DFT results

r²SCAN predicts that an O atom (bonded to 3 Ga; 3.41 Å from the defect) at interstitial H (charge +1; as a hydroxyl; nearest metals Ga at 2.2 Å, Ga at 2.5 Å, In at 2.6 Å, Ga at 2.8 Å and Ga at 3.0 Å) in a-In-Ga-O (cation ratio In:Ga = 1:5) (remark: not checked against measurements; a learned potential made the glass; without the cell's charged background, about 0.2 eV higher per unit of positive charge; with the core hole its sign may differ) has an initial-state O 1s binding-energy shift (relative to its element's mean in the defect-free film) of 0.12 eV and an initial-state O 1s binding-energy shift (relative to the same atom without the defect) of 0.31 eV.